NiAlGe (F-43m), (110) surface, 3.9 Å film by HSEsol -> density of states within about 0.2 eV of the Fermi level 0.307 states/eV per atom
AgCuZn2 intermetallic (R-3m, no. 166) by MACE-MPA-0 (machine-learned potential) -> shear modulus (Hill average) 29.81 GPa, Young's modulus (Hill average) 80.78 GPa, elastic constant C11 136.1 GPa, elastic constant C12 70.40 GPa, elastic constant C13 63.46 GPa, elastic constant C33 171.4 GPa
strontium magnesium iridium silicide SrMg2Ir4Si4 (I-42m, no. 121), neutral iridium vacancy (V_Ir), 33-atom cell, μ_i = μ_i(pure element) by DFT (PBEsol) -> formation energy 2.46 eV
FeCo3Pt intermetallic (P21/m, no. 11), (010) slab, 3.6 Å thick layer by PBEsol+SOC (remark: doubtful: it includes the strain energy of another functional's geometry) -> surface energy 2.62 J/m²